Relaxed structures from a DFT study of interstitial H in MgZnSe2 (P-4m2)

They can include metastable forms and reference structures, such as a clean host or a free molecule. Learned potentials proposed many of the starting structures, and made any amorphous part.

A periodic cell (1 H, 24 Mg, 48 Se and 24 Zn atoms, charge +1), relaxed in r2SCAN+rVV10:
97
Lattice="0 8.1612 11.6317 8.1612 -12.2419 0 8.1612 12.2419 0" pbc="T T T"
Mg 8.163 -8.164 0.007
Mg 8.156 -4.08 0.001
Mg 12.24 0.003 0.001
Mg 16.316 0.006 0.002
Mg 12.238 4.078 0.005
Se 8.165 -10.201 1.531
Se 8.165 -6.12 1.527
Se 4.08 -2.042 1.519
Se 8.158 -2.043 1.523
Se 12.243 -2.043 1.525
Se 4.067 2.039 1.524
Se 8.153 2.037 1.535
Se 12.234 2.04 1.528
Se 4.067 6.137 1.524
Se 8.201 6.144 1.505
Se 12.248 6.126 1.52
Se 8.158 10.202 1.524
Zn 6.146 6.754 2.535
Zn 6.105 1.795 2.829
Zn 6.123 -6.131 2.91
Zn 10.166 -6.089 2.941
Zn 6.117 -2.116 2.893
Zn 10.197 -2.027 2.896
Zn 2.027 2.032 2.923
Zn 10.206 2.032 2.914
Zn 14.279 2.062 2.895
Zn 10.249 6.16 2.934
Zn 10.204 10.218 2.893
Zn 6.12 10.31 2.898
H 5.891 4.808 3.553
Se 6.119 -4.114 4.302
Se 10.187 -4.058 4.296
Se 6.113 -0.11 4.319
Se 2.035 0 4.295
Se 10.199 0.001 4.292
Se 14.28 0.049 4.308
Se 2.032 4.09 4.284
Se 10.203 4.095 4.272
Se 14.277 4.082 4.288
Se 10.214 8.188 4.293
Se 6.122 8.277 4.342
Se 6.079 3.702 4.509
Mg 8.15 -4.075 5.833
Mg 4.059 -0.036 5.831
Mg 8.17 -0.025 5.825
Mg 12.233 0.005 5.824
Mg 12.243 4.085 5.813
Mg 16.307 4.086 5.816
Mg 4.038 8.178 5.833
Mg 8.203 8.19 5.835
Mg 12.248 8.161 5.833
Mg 8.161 12.252 5.827
Mg 8.27 4.096 5.896
Mg 3.929 4.044 5.953
Se 8.158 -6.121 7.345
Se 8.152 2.021 7.346
Se 12.232 2.048 7.338
Se 4.086 6.14 7.348
Se 12.24 6.117 7.346
Se 8.163 14.292 7.345
Se 8.161 -2.045 7.365
Se 4.064 1.981 7.387
Se 8.151 6.151 7.35
Se 4.076 10.21 7.351
Se 8.162 10.218 7.355
Se 12.237 10.188 7.37
Zn 6.12 -2.044 8.741
Zn 10.2 -2.038 8.74
Zn 6.122 2.029 8.747
Zn 10.203 2.028 8.724
Zn 2.031 6.141 8.719
Zn 6.118 6.125 8.748
Zn 10.207 6.133 8.725
Zn 14.281 6.122 8.727
Zn 6.118 10.199 8.721
Zn 10.197 10.2 8.744
Zn 6.115 14.295 8.705
Zn 10.176 14.259 8.754
Se 6.122 -0.006 10.122
Se 10.206 0.003 10.121
Se 2.064 4.089 10.082
Se 6.123 4.079 10.104
Se 10.176 4.08 10.085
Se 14.28 4.077 10.11
Se 2.032 8.163 10.111
Se 6.117 8.17 10.113
Se 10.199 8.158 10.114
Se 14.279 8.155 10.112
Se 10.182 12.232 10.139
Se 6.114 12.252 10.089
Mg 4.085 4.084 11.627
Mg 12.209 4.109 11.587
Mg 4.07 8.156 11.624
Mg 8.16 8.156 11.629
Mg 4.098 12.234 11.617
Mg 8.123 12.227 11.625
Mg 8.194 16.359 11.579

A periodic cell (1 H, 12 Mg, 24 Se and 12 Zn atoms, net moment 1 μB), relaxed in HSE06 with forces of up to 0.12 eV/Å left:
49
Lattice="-4.0806 -8.1612 -5.8158 4.0806 -8.1612 5.8158 -8.1612 4.0806 5.8158" pbc="T T T"
Zn -2.027 -10.158 -2.888
Zn -6.183 -6.149 -2.871
Se -2.034 -8.076 -1.572
Se -2.024 -12.209 -1.51
Se -6.128 -8.186 -1.497
Se -6.121 -4.093 -1.521
Se -2.045 -4.04 -1.486
Mg -4.063 -12.252 0.006
Mg 0.02 -12.252 0.029
Mg -8.157 -8.185 0.035
Mg -4.053 -8.157 -0.022
Mg -0.019 -8.148 -0.015
Mg -8.157 -4.12 -0.005
Mg -4.093 -4.098 0.019
Mg 0.001 -4.093 0.025
Mg -0.019 -0.035 -0.015
Se -0.094 -14.322 1.512
Se -4.076 -10.2 1.508
Se -0.02 -10.188 1.519
Se -8.15 -6.136 1.536
Se -4.073 -6.137 1.53
Se -0.003 -6.13 1.541
Se -8.063 -2.093 1.531
Se -4.055 -2.054 1.537
Se 0.015 -2.048 1.535
Zn -10.203 -1.908 2.809
Zn -6.112 -10.217 2.899
Zn -2.052 -10.201 2.915
Zn 2.01 -10.176 2.92
Zn -6.107 -6.135 2.914
Zn -2.039 -6.14 2.93
Zn 2.037 -6.09 2.929
Zn -2.018 -2.061 2.924
Zn -6.052 -2.064 2.967
Se -6.124 -12.249 4.307
Se -6.124 -8.183 4.288
Se -2.067 -8.175 4.318
Se 2.013 -8.138 4.306
Se -6.105 -4.111 4.324
Se -2.033 -4.098 4.314
Se -6.115 -0.014 4.326
Mg -0.023 -8.175 5.83
Mg -4.068 -4.113 5.845
Mg -4.117 -8.193 5.856
H -6.124 -8.767 7.233
Se -0.032 -6.131 7.349
Se -4.097 -6.145 7.369
Se -4.085 -2.067 7.356
Zn -2.058 -6.139 8.747

A periodic cell (1 H, 12 Mg, 24 Se and 12 Zn atoms, net moment 1 μB), relaxed in HSE06 with forces of up to 0.13 eV/Å left:
49
Lattice="-4.0806 -8.1612 -5.8158 4.0806 -8.1612 5.8158 -8.1612 4.0806 5.8158" pbc="T T T"
H -3.105 -6.139 -3.646
Zn -6.322 -6.124 -2.879
Se -2.095 -12.208 -1.598
Se -6.102 -8.153 -1.515
Se -6.122 -4.09 -1.516
Se -1.964 -8.206 -1.435
Se -1.979 -4.044 -1.439
Mg -8.127 -8.16 0.023
Mg -4.056 -8.15 0.003
Mg -8.144 -4.074 0.025
Mg -4.069 -4.089 0.001
Se -0.544 -14.278 1.182
Se -0.022 -10.262 1.527
Se -4.089 -10.204 1.512
Se -8.124 -6.114 1.533
Se -4.068 -6.119 1.527
Se 0.004 -6.125 1.525
Se -8.022 -2.038 1.537
Se -4.024 -2.038 1.514
Se 0.032 -1.981 1.527
Zn 2.009 -10.255 2.888
Zn -6.115 -10.206 2.912
Zn -2.062 -10.212 2.907
Zn -10.172 -6.073 2.89
Zn -6.091 -6.113 2.928
Zn -2.03 -6.126 2.911
Zn -6.018 -2.034 2.938
Zn -2.002 -2.032 2.908
Zn -9.894 -2.046 3.104
Se 1.971 -8.201 4.223
Se -6.115 -12.232 4.321
Se -6.101 -8.168 4.305
Se -2.049 -8.171 4.286
Se -6.083 -4.08 4.32
Se -2.029 -4.076 4.284
Se -6.094 0.004 4.333
Mg -8.218 -8.097 5.696
Mg -4.064 -8.168 5.833
Mg -0.013 -8.159 5.813
Mg -4.043 -4.084 5.829
Mg 0.003 -4.084 5.81
Mg -8.093 -4.114 5.879
Mg -8.11 0.027 5.883
Se -4.119 -6.128 7.34
Se -0.147 -6.12 7.329
Se -4.07 -2.045 7.348
Zn -6.122 -2.044 8.719
Zn -2.123 -6.124 8.76
Mg -4.153 -4.142 11.521

A periodic cell (1 H, 12 Mg, 24 Se and 12 Zn atoms, charge +1), relaxed in DD-RSH-CAM with forces of up to 0.35 eV/Å left:
49
Lattice="-4.0806 -8.1612 -5.8158 4.0806 -8.1612 5.8158 -8.1612 4.0806 5.8158" pbc="T T T"
H -3.348 -6.199 -3.584
Zn -6.351 -6.129 -2.819
Se -2.072 -12.243 -1.527
Se -6.123 -8.169 -1.498
Se -2.024 -8.184 -1.478
Se -6.12 -4.081 -1.504
Se -2.019 -4.047 -1.471
Mg -4.095 -8.136 0.02
Mg -8.154 -4.113 0.006
Mg -4.092 -4.11 0.017
Mg 0.026 -8.193 0.054
Mg 0.033 -4.051 0.058
Se -0.389 -14.295 1.279
Se -4.087 -10.196 1.488
Se -0.017 -10.234 1.531
Se -8.132 -6.133 1.511
Se -4.071 -6.121 1.524
Se -0.007 -6.122 1.498
Se -8.051 -2.034 1.468
Se -4.031 -2.049 1.482
Se 0.022 -2.011 1.536
Zn -6.12 -10.202 2.888
Zn -2.076 -10.202 2.906
Zn -10.16 -6.135 2.882
Zn -6.1 -6.115 2.923
Zn -2.03 -6.12 2.916
Zn -6.014 -2.04 2.918
Zn -2.03 -2.048 2.916
Zn -9.55 -2.031 3.315
Se -6.098 -12.236 4.305
Se -6.099 -8.171 4.303
Se -2.046 -8.169 4.296
Se 2 -8.166 4.279
Se -6.132 -4.074 4.317
Se -2.051 -4.08 4.303
Se -6.125 -0.004 4.318
Mg -8.165 -8.051 5.709
Mg -0.023 -8.175 5.805
Mg -4.067 -8.123 5.805
Mg -4.082 -4.071 5.81
Mg -0.024 -4.067 5.806
Mg -4.083 -0.015 5.827
Se -4.095 -6.109 7.318
Se -0.087 -6.123 7.289
Se -4.082 -2.046 7.326
Zn -6.12 -6.109 8.688
Zn -2.081 -6.127 8.735
Zn -6.124 -2.04 8.7
Mg -4.097 -4.207 11.512

A periodic cell (1 H, 12 Mg, 24 Se and 12 Zn atoms, net moment 1 μB), relaxed in DD-RSH-CAM:
49
Lattice="-4.0806 -8.1612 -5.8158 4.0806 -8.1612 5.8158 -8.1612 4.0806 5.8158" pbc="T T T"
Zn -2.033 -10.217 -2.883
Zn -6.143 -6.132 -2.882
Zn -2.041 -6.12 -2.902
Se -2.01 -12.257 -1.471
Se -6.125 -8.173 -1.487
Se -2.039 -8.164 -1.498
Se -6.125 -4.085 -1.492
Se -2.038 -4.092 -1.488
Mg -4.071 -12.251 0.008
Mg -4.079 -8.168 0.013
Mg 0 -8.167 0.016
Mg -8.166 -4.096 0.006
Mg -4.083 -4.083 0.011
Mg 0.001 -4.093 0.02
Mg -0.007 -0.019 0.008
Se -0.022 -14.315 1.531
Se -4.08 -10.212 1.511
Se -0.016 -10.199 1.525
Se -8.166 -6.131 1.513
Se -4.074 -6.124 1.512
Se -0.003 -6.131 1.53
Se -8.14 -2.077 1.537
Se 0.008 -2.053 1.524
Se -4.076 -2.045 1.518
Zn -6.124 -10.223 2.9
Zn -2.052 -10.2 2.928
Zn 2.034 -10.219 2.909
Zn -6.119 -6.114 2.898
Zn -2.044 -6.136 2.932
Zn 2.041 -6.128 2.929
Zn -6.097 -2.052 2.939
Zn -2.034 -2.047 2.918
Se -6.127 -12.248 4.321
Se -6.122 -8.168 4.267
Se -2.074 -8.17 4.347
Se 2.032 -8.179 4.318
Se -6.117 -4.096 4.327
Se -2.033 -4.086 4.319
Se -6.12 -0.006 4.326
Mg -0.01 -8.168 5.826
Mg -4.071 -4.098 5.828
Mg -4.082 -0.015 5.833
Mg -8.108 -8.175 5.852
Mg -4.137 -8.184 5.853
H -6.131 -8.529 7.066
Se -4.075 -6.129 7.34
Se -0.004 -6.129 7.331
Se -4.089 -2.058 7.329
Zn -2.041 -6.129 8.738

A periodic cell (1 H, 12 Mg, 24 Se and 12 Zn atoms, charge -1), relaxed in DD-RSH-CAM:
49
Lattice="-4.0806 -8.1612 -5.8158 4.0806 -8.1612 5.8158 -8.1612 4.0806 5.8158" pbc="T T T"
Zn -6.18 -6.189 -2.853
Zn -1.996 -10.166 -2.765
Se -2.018 -8.04 -1.589
Se -6.12 -8.226 -1.452
Se -6.131 -4.113 -1.505
Se -1.886 -12.238 -1.4
Se -2.022 -4 -1.444
Mg -3.981 -8.2 -0.052
Mg -3.989 -12.293 0
Mg -0.065 -8.179 -0.031
Mg -8.172 -4.135 -0.006
Mg -4.085 -4.11 -0.003
Mg -0.034 -0.083 0.03
Mg 0.012 -4.138 0.051
Se -0.136 -14.398 1.52
Se -4.074 -10.24 1.48
Se -8.189 -6.157 1.497
Se -4.043 -6.155 1.477
Se -8.02 -2.156 1.516
Se -4.04 -2.081 1.532
Se -0.058 -10.152 1.562
Se 0.011 -6.17 1.558
Se 0.062 -2.104 1.558
Zn -10.2 -1.424 2.428
Zn -6.137 -10.262 2.833
Zn -6.112 -6.127 2.823
Zn 2.004 -10.143 2.928
Zn -1.99 -2.085 2.923
Zn -2.09 -10.172 2.965
Zn -2.045 -6.199 2.955
Zn 2.047 -6.079 2.988
Zn -6.055 -2.106 2.969
Se -6.139 -8.194 4.123
Se -6.151 -12.248 4.334
Se -6.109 -4.158 4.34
Se -1.989 -4.128 4.333
Se -6.12 -0.041 4.339
Se -2.202 -8.179 4.43
Se 1.986 -8.137 4.369
Mg -0.091 -8.197 5.838
Mg -4.052 -4.141 5.811
Mg -4.085 -0.05 5.852
Mg -7.883 -8.196 5.988
Mg -4.389 -8.215 5.97
H -6.131 -8.285 7.039
Se -4.128 -2.108 7.312
Se -0.04 -6.157 7.354
Se -4.082 -6.11 7.378
Zn -2.061 -6.141 8.766

A periodic cell (1 H, 12 Mg, 24 Se and 12 Zn atoms, net moment 1 μB), relaxed in DD-RSH-CAM with forces of up to 0.24 eV/Å left:
49
Lattice="-4.0806 -8.1612 -5.8158 4.0806 -8.1612 5.8158 -8.1612 4.0806 5.8158" pbc="T T T"
H -3.139 -6.136 -3.699
Zn -6.31 -6.122 -2.878
Se -2.099 -12.208 -1.59
Se -6.104 -8.153 -1.496
Se -6.121 -4.089 -1.499
Se -1.963 -8.209 -1.415
Se -1.976 -4.042 -1.415
Mg -8.129 -8.161 0.026
Mg -4.056 -8.152 0.005
Mg -8.145 -4.073 0.026
Mg -4.069 -4.089 0.003
Se -0.542 -14.278 1.166
Se -0.02 -10.264 1.513
Se -4.091 -10.205 1.498
Se -8.121 -6.114 1.517
Se -4.068 -6.12 1.511
Se 0.001 -6.126 1.51
Se -8.017 -2.036 1.522
Se -4.021 -2.036 1.496
Se 0.03 -1.981 1.515
Zn 2.01 -10.258 2.891
Zn -6.115 -10.206 2.915
Zn -2.063 -10.215 2.906
Zn -10.171 -6.07 2.887
Zn -6.089 -6.118 2.929
Zn -2.032 -6.123 2.913
Zn -6.011 -2.034 2.94
Zn -2.004 -2.03 2.912
Zn -9.885 -2.044 3.112
Se 1.969 -8.2 4.231
Se -6.116 -12.231 4.339
Se -6.106 -8.169 4.323
Se -2.048 -8.171 4.299
Se -6.085 -4.082 4.332
Se -2.03 -4.075 4.303
Se -6.093 0.002 4.348
Mg -8.222 -8.101 5.697
Mg -4.065 -8.168 5.832
Mg -0.011 -8.157 5.812
Mg -4.048 -4.084 5.83
Mg 0.006 -4.086 5.813
Mg -8.09 -4.116 5.882
Mg -8.104 0.028 5.886
Se -4.116 -6.128 7.326
Se -0.144 -6.121 7.317
Se -4.069 -2.045 7.333
Zn -6.122 -2.045 8.715
Zn -2.12 -6.122 8.764
Mg -4.155 -4.139 11.522

A periodic cell (1 H, 12 Mg, 24 Se and 12 Zn atoms, charge +1), relaxed in HSE06 with forces of up to 0.28 eV/Å left:
49
Lattice="-4.0806 -8.1612 -5.8158 4.0806 -8.1612 5.8158 -8.1612 4.0806 5.8158" pbc="T T T"
H -3.33 -6.198 -3.585
Zn -6.355 -6.131 -2.817
Se -2.073 -12.24 -1.541
Se -6.124 -8.17 -1.51
Se -2.023 -8.182 -1.492
Se -6.122 -4.082 -1.518
Se -2.019 -4.049 -1.486
Mg -4.096 -8.135 0.021
Mg -8.155 -4.114 0.005
Mg -4.093 -4.11 0.018
Mg 0.028 -8.189 0.053
Mg 0.034 -4.054 0.056
Se -0.394 -14.296 1.293
Se -4.088 -10.196 1.501
Se -0.017 -10.234 1.539
Se -8.13 -6.132 1.525
Se -4.071 -6.12 1.538
Se -0.006 -6.122 1.514
Se -8.047 -2.035 1.483
Se -4.034 -2.049 1.498
Se 0.021 -2.012 1.545
Zn -6.121 -10.202 2.888
Zn -2.075 -10.202 2.903
Zn -10.16 -6.135 2.878
Zn -6.099 -6.115 2.925
Zn -2.029 -6.121 2.918
Zn -6.015 -2.041 2.926
Zn -2.029 -2.049 2.915
Zn -9.561 -2.031 3.307
Se -6.099 -12.235 4.292
Se -6.098 -8.171 4.29
Se -2.046 -8.17 4.284
Se 1.998 -8.168 4.265
Se -6.129 -4.076 4.306
Se -2.05 -4.08 4.291
Se -6.123 -0.002 4.307
Mg -8.165 -8.054 5.707
Mg -0.022 -8.175 5.805
Mg -4.067 -8.123 5.804
Mg -4.081 -4.071 5.812
Mg -0.024 -4.067 5.807
Mg -4.083 -0.014 5.828
Se -4.095 -6.11 7.331
Se -0.09 -6.123 7.303
Se -4.082 -2.046 7.339
Zn -6.121 -6.108 8.684
Zn -2.082 -6.126 8.737
Zn -6.123 -2.039 8.702
Mg -4.098 -4.205 11.511

A periodic cell (1 H, 12 Mg, 24 Se and 12 Zn atoms, atomic moments summing to 0.6 μB), relaxed in HSE06 with forces of up to 0.12 eV/Å left:
49
Lattice="-4.0806 -8.1612 -5.8158 4.0806 -8.1612 5.8158 -8.1612 4.0806 5.8158" pbc="T T T"
Zn -2.027 -10.155 -2.89
Zn -6.182 -6.151 -2.872
Se -2.034 -8.076 -1.569
Se -2.025 -12.206 -1.509
Se -6.128 -8.187 -1.495
Se -6.121 -4.094 -1.521
Se -2.045 -4.038 -1.484
Mg -4.063 -12.252 0.006
Mg 0.019 -12.252 0.029
Mg -8.157 -8.185 0.035
Mg -4.053 -8.156 -0.021
Mg -0.019 -8.147 -0.015
Mg -8.156 -4.12 -0.005
Mg -4.093 -4.097 0.019
Mg 0.001 -4.093 0.025
Mg -0.02 -0.035 -0.015
Se -0.093 -14.323 1.511
Se -4.077 -10.2 1.506
Se -0.021 -10.188 1.516
Se -8.149 -6.136 1.534
Se -4.073 -6.137 1.529
Se -0.002 -6.129 1.539
Se -8.062 -2.094 1.53
Se -4.055 -2.053 1.536
Se 0.015 -2.048 1.533
Zn -10.202 -1.909 2.812
Zn -6.112 -10.218 2.899
Zn -2.052 -10.201 2.914
Zn 2.01 -10.175 2.919
Zn -6.106 -6.136 2.914
Zn -2.038 -6.141 2.931
Zn 2.038 -6.087 2.928
Zn -2.018 -2.062 2.925
Zn -6.051 -2.064 2.969
Se -6.125 -12.249 4.308
Se -6.124 -8.184 4.29
Se -2.067 -8.176 4.319
Se 2.013 -8.137 4.306
Se -6.106 -4.112 4.326
Se -2.033 -4.098 4.316
Se -6.115 -0.014 4.329
Mg -0.023 -8.175 5.829
Mg -4.068 -4.112 5.844
Mg -4.117 -8.193 5.857
H -6.128 -8.773 7.234
Se -0.032 -6.131 7.347
Se -4.096 -6.145 7.368
Se -4.085 -2.067 7.354
Zn -2.058 -6.139 8.747

A periodic cell (1 H, 12 Mg, 24 Se and 12 Zn atoms, atomic moments summing to 0.6 μB), relaxed in HSE06 with forces of up to 0.15 eV/Å left:
49
Lattice="-4.0806 -8.1612 -5.8158 4.0806 -8.1612 5.8158 -8.1612 4.0806 5.8158" pbc="T T T"
H -3.105 -6.139 -3.646
Zn -6.322 -6.124 -2.879
Se -2.095 -12.208 -1.595
Se -6.102 -8.153 -1.512
Se -6.122 -4.09 -1.514
Se -1.964 -8.206 -1.432
Se -1.979 -4.044 -1.436
Mg -8.127 -8.16 0.023
Mg -4.056 -8.15 0.003
Mg -8.144 -4.074 0.025
Mg -4.069 -4.089 0.001
Se -0.544 -14.279 1.179
Se -0.021 -10.262 1.524
Se -4.089 -10.205 1.509
Se -8.124 -6.115 1.53
Se -4.068 -6.119 1.524
Se 0.004 -6.126 1.522
Se -8.022 -2.038 1.534
Se -4.024 -2.038 1.511
Se 0.032 -1.981 1.524
Zn 2.009 -10.255 2.888
Zn -6.115 -10.206 2.912
Zn -2.062 -10.212 2.907
Zn -10.172 -6.073 2.89
Zn -6.091 -6.113 2.928
Zn -2.03 -6.126 2.911
Zn -6.018 -2.034 2.938
Zn -2.002 -2.031 2.908
Zn -9.894 -2.046 3.104
Se 1.971 -8.201 4.226
Se -6.115 -12.232 4.324
Se -6.101 -8.168 4.308
Se -2.049 -8.171 4.289
Se -6.083 -4.08 4.323
Se -2.029 -4.076 4.287
Se -6.094 0.004 4.336
Mg -8.218 -8.097 5.696
Mg -4.064 -8.168 5.833
Mg -0.013 -8.16 5.813
Mg -4.043 -4.084 5.829
Mg 0.002 -4.084 5.81
Mg -8.093 -4.114 5.879
Mg -8.11 0.026 5.883
Se -4.119 -6.128 7.337
Se -0.147 -6.12 7.326
Se -4.07 -2.045 7.345
Zn -6.121 -2.044 8.719
Zn -2.123 -6.124 8.76
Mg -4.154 -4.142 11.521

A periodic cell (1 H, 12 Mg, 24 Se and 12 Zn atoms, charge +1), relaxed in DD-RSH-CAM:
49
Lattice="-4.0806 -8.1612 -5.8158 4.0806 -8.1612 5.8158 -8.1612 4.0806 5.8158" pbc="T T T"
H -3.494 -6.266 -3.503
Zn -6.449 -6.017 -2.835
Se -2.07 -12.168 -1.526
Se -6.12 -8.092 -1.517
Se -2.045 -8.125 -1.472
Se -6.116 -4.007 -1.514
Se -2.033 -4.024 -1.501
Mg -8.129 -4.13 0.007
Mg -4.098 -4.149 0.027
Mg 0.002 -4.067 0.043
Mg -4.123 -8.155 0.063
Se -0.448 -14.314 1.299
Se -4.09 -10.21 1.547
Se 0.043 -10.214 1.508
Se -8.13 -6.169 1.49
Se 0.044 -6.115 1.491
Se -8.002 -2.069 1.48
Se -4.014 -2.059 1.479
Se 0.055 -2.015 1.511
Se -4.1 -6.137 1.569
Zn -1.98 -10.096 2.865
Zn -10.128 -6.022 2.862
Zn -1.976 -6.018 2.862
Zn -1.973 -1.939 2.865
Zn -6.18 -10.32 2.954
Zn -6.182 -6.234 2.97
Zn -5.96 -2.095 2.965
Zn -9.596 -1.996 3.227
Se -6.129 -8.272 4.347
Se -2.035 -8.092 4.275
Se 1.997 -8.101 4.261
Se -6.124 -4.152 4.322
Se -2.032 -4.002 4.271
Se -6.11 -12.333 4.351
Se -6.118 -0.078 4.357
Mg -8.189 -8.075 5.748
Mg -4.052 -8.187 5.785
Mg -0.029 -8.185 5.797
Mg -4.055 -4.136 5.779
Mg -0.037 -4.047 5.816
Mg -4.052 -0.061 5.823
Mg -8.132 -4.095 5.851
Se -4.069 -6.164 7.296
Se -0.159 -6.127 7.281
Se -4.052 -2.103 7.299
Zn -6.051 -6.022 8.672
Zn -6.049 -1.933 8.678
Zn -2.118 -6.233 8.778
Mg -4.133 -4.205 11.519

A periodic cell (1 H, 12 Mg, 24 Se and 12 Zn atoms, atomic moments summing to 0.5 μB), relaxed in DD-RSH-CAM with forces of up to 0.13 eV/Å left:
49
Lattice="-4.0806 -8.1612 -5.8158 4.0806 -8.1612 5.8158 -8.1612 4.0806 5.8158" pbc="T T T"
Zn -2.115 -5.946 -2.859
Zn -6.127 -6.087 -2.75
Se -2.022 -12.175 -1.518
Se -2.062 -8.09 -1.513
Se -6.115 -4.004 -1.474
Se -2.073 -3.958 -1.46
Se -6.098 -8.163 -1.445
Mg -0.01 -12.286 0.039
Mg -0.025 -8.174 -0.017
Mg -8.168 -4.117 -0.006
Mg -0.023 -4.094 0.01
Mg -0.045 -0.004 0.009
Mg -4.058 -8.216 0.061
Mg -4.108 -4.091 0.07
Se 0.037 -10.2 1.485
Se -8.136 -6.182 1.464
Se -4.088 -6.156 1.545
Se 0.038 -6.133 1.487
Se -8.202 -2.109 1.542
Se 0.045 -2.041 1.492
Se -0.074 -14.312 1.558
Se -4.081 -10.259 1.557
Se -4.093 -2.047 1.568
Zn -1.971 -10.106 2.868
Zn -10.129 -6.015 2.865
Zn -1.979 -6.032 2.87
Zn -1.969 -1.947 2.872
Zn -6.182 -10.331 2.954
Zn -6.18 -6.245 2.953
Zn -6.19 -2.16 2.959
Se -6.156 -12.346 4.347
Se -6.15 -8.28 4.317
Se -2.036 -8.11 4.309
Se 2.023 -8.082 4.296
Se -6.131 -4.195 4.33
Se -1.983 -4.03 4.292
Se -6.148 -0.105 4.339
Mg -4.088 -8.257 5.809
Mg -0.012 -8.177 5.846
Mg -4.035 -4.161 5.757
Mg -4.086 -0.082 5.804
Mg 0.03 -4.136 5.851
H -6.169 -8.473 7.117
Se -4.058 -6.182 7.283
Se -4.057 -2.128 7.28
Se -0.003 -6.159 7.405
Zn -6.056 -6.007 8.68
Zn -6.051 -1.933 8.676
Zn -2.107 -6.241 8.774

A periodic cell (1 H, 12 Mg, 24 Se and 12 Zn atoms, charge -1), relaxed in DD-RSH-CAM with forces of up to 0.10 eV/Å left:
49
Lattice="-4.0806 -8.1612 -5.8158 4.0806 -8.1612 5.8158 -8.1612 4.0806 5.8158" pbc="T T T"
Zn -6.189 -6.227 -2.851
Zn -2.039 -10.149 -2.727
Se -2.04 -8.03 -1.537
Se -6.125 -4.164 -1.475
Se -1.894 -12.228 -1.407
Se -6.112 -8.207 -1.424
Se -2.02 -3.908 -1.418
Mg -3.989 -8.2 0.014
Mg -0.088 -8.159 0.014
Mg -8.184 -4.183 -0.009
Mg -4.078 -4.097 0.04
Mg -0.011 -0.016 0.001
Mg 0.001 -4.095 0.066
Se -4.122 -10.269 1.51
Se -8.217 -6.172 1.535
Se -4.115 -6.152 1.524
Se -8.058 -2.179 1.483
Se -4.084 -2.049 1.545
Se 0.071 -2.038 1.532
Se -0.088 -14.377 1.567
Se -0.044 -10.133 1.598
Se -0.013 -6.129 1.562
Zn -10.137 -1.325 2.473
Zn -6.187 -10.329 2.944
Zn -6.189 -6.22 2.935
Zn -1.973 -1.958 2.858
Zn -2.119 -10.291 2.957
Zn -2.108 -6.239 2.966
Zn -6.17 -2.162 2.972
Se -6.166 -8.265 4.203
Se -1.983 -4.087 4.248
Se -6.133 -12.368 4.303
Se 2.038 -8.074 4.301
Se -6.132 -0.09 4.338
Se -2.195 -8.236 4.4
Se -6.141 -4.19 4.369
Mg -4.014 -4.114 5.743
Mg -0.05 -8.227 5.754
Mg 0.057 -4.111 5.776
Mg -4.089 -0.029 5.844
Mg -7.916 -8.173 6.044
Mg -4.353 -8.212 5.966
H -6.095 -8.223 7.075
Se 0.018 -6.184 7.279
Se -4.007 -6.091 7.312
Se -4.075 -2.1 7.272
Zn -1.971 -6.291 8.674
Zn -6.054 -6.004 8.678
Zn -6.056 -1.927 8.689

A periodic cell (1 H, 12 Mg, 24 Se and 12 Zn atoms, atomic moments summing to 0.6 μB), relaxed in DD-RSH-CAM:
49
Lattice="-4.0806 -8.1612 -5.8158 4.0806 -8.1612 5.8158 -8.1612 4.0806 5.8158" pbc="T T T"
H -3.156 -6.081 -3.694
Zn -6.302 -6.081 -2.938
Se -2.116 -12.145 -1.577
Se -6.094 -8.106 -1.503
Se -6.118 -4.046 -1.532
Se -2.006 -8.143 -1.428
Se -2.004 -3.948 -1.415
Mg -0.097 -12.179 -0.093
Mg -8.113 -8.203 0.013
Mg 0.031 -8.191 0.044
Mg -8.12 -4.084 0.024
Mg -4.101 -4.128 0.019
Mg -4.074 -8.177 0.056
Mg 0.016 -4.068 0.071
Se -0.546 -14.303 1.137
Se 0.037 -10.245 1.506
Se -8.122 -6.151 1.493
Se 0.041 -6.128 1.503
Se -4.011 -2.05 1.495
Se 0.059 -1.994 1.509
Se -4.103 -10.224 1.559
Se -4.092 -6.138 1.563
Se -8.009 -2.079 1.568
Zn -1.982 -10.109 2.866
Zn -10.128 -6.002 2.866
Zn -1.973 -6.022 2.871
Zn -1.964 -1.942 2.867
Zn -6.183 -10.321 2.966
Zn -6.174 -6.235 2.971
Zn -5.961 -2.093 2.971
Zn -9.936 -1.93 3.103
Se 1.961 -8.113 4.228
Se -2.058 -8.105 4.29
Se -6.106 -4.159 4.341
Se -2.028 -4.01 4.291
Se -6.124 -12.335 4.369
Se -6.142 -8.268 4.364
Se -6.106 -0.074 4.387
Mg 3.984 -8.259 5.701
Mg -4.065 -8.247 5.834
Mg -0.035 -8.173 5.806
Mg -4.049 -4.149 5.801
Mg -0.023 -4.077 5.838
Se -4.072 -6.181 7.305
Se -0.161 -6.141 7.315
Se -4.052 -2.097 7.303
Zn -6.06 -6.036 8.68
Zn -6.055 -1.936 8.683
Zn -2.117 -6.237 8.783

A periodic cell (12 Mg, 24 Se and 12 Zn atoms), relaxed in DD-RSH-CAM:
48
Lattice="-4.0806 -8.1612 -5.8158 4.0806 -8.1612 5.8158 -8.1612 4.0806 5.8158" pbc="T T T"
Zn -6.185 -6.214 -2.869
Zn -2.041 -10.148 -2.757
Se -2.034 -12.215 -1.457
Se -6.119 -8.192 -1.455
Se -2.033 -8.061 -1.478
Se -6.126 -4.16 -1.476
Se -2.024 -3.999 -1.53
Mg -4.061 -8.169 0.039
Mg -8.183 -4.137 0
Mg -4.053 -4.093 0.008
Mg -0.02 -4.061 0.021
Mg -0.008 -12.236 0.069
Mg -0.015 -8.141 0.055
Se -0.01 -14.291 1.543
Se -4.124 -10.239 1.52
Se -0.016 -10.187 1.55
Se -8.21 -6.147 1.543
Se -4.129 -6.137 1.535
Se -0.013 -6.092 1.544
Se -8.144 -2.067 1.464
Se -4.09 -2.057 1.523
Se 0.062 -2.005 1.512
Zn -2.111 -10.309 2.948
Zn -1.979 -1.959 2.85
Zn -10.141 -1.935 2.859
Zn -6.189 -10.314 2.954
Zn -6.193 -6.234 2.953
Zn -2.107 -6.209 2.952
Zn -6.182 -2.154 2.953
Se -2.031 -4.074 4.242
Se -6.113 -12.371 4.277
Se -6.157 -8.256 4.339
Se -2.044 -8.237 4.315
Se 2.083 -8.086 4.273
Se -6.152 -4.17 4.339
Se -6.137 -0.091 4.322
Mg -8.131 -12.217 5.804
Mg -4.087 -8.178 5.791
Mg 0.036 -8.226 5.767
Mg -4.048 -4.095 5.751
Mg -0.039 -4.094 5.8
Mg -4.101 0 5.826
Se 0.024 -6.176 7.265
Se -4.027 -6.132 7.27
Se -4.064 -2.065 7.275
Zn -1.971 -6.3 8.669
Zn -6.048 -6.014 8.668
Zn -6.054 -1.932 8.675
